Calculated properties

crystal & symmetry & case & method & remark & additional thermal resistivity at room temperature [m K/kW] \\
\hline
β-trisilicon tetranitride & P6_3/m & Li at an interstitial site, defects of charge +1 at 1×10²⁰ cm⁻³, no scattering by free electrons or holes, mean over crystal directions & PBEsol (partly with r2SCAN force constants) + T-matrix and Boltzmann transport & the same calculation in r2SCAN missed its lab check on dopants that give free carriers; the defect's scattering is probably a little low; this method makes the pure crystal's conductivity far too high; rough, as an atom is too loosely held to be harmonic & 0.99 \\